Simulation summary

Task: estimate the r²SCAN+rVV10 result for the reaction O-H* + HfCp(OMe)3 → O-Hf(OMe)3* + CpH (HfCp(OMe)3 = (cyclopentadienyl)trimethoxohafnium) on amorphous TiO2 with 4.1 OH per nm² (1.46 nm² cell) (remark: one patch of a glass that a learned potential made).
Answer: length of the new Hf-O bond in the product 1.95 Å

Task: estimate the r²SCAN+rVV10 result for the reaction O-Hf(NEtMe)3* + O → O-HfO(NEtMe)2* + NEtMe (ligand's substitution by a radical; following O-H* + Hf(NEtMe)4 → O-Hf(NEtMe)3* + HNEtMe; the grafted Hf is bonded to one O and one OH of the surface) on alpha-cristobalite SiO2 (101) surface, single silanol coverage 4.9 /nm² (1.63 nm² slab cell).
Answer: length of the new Hf-O bond in the product 1.84 Å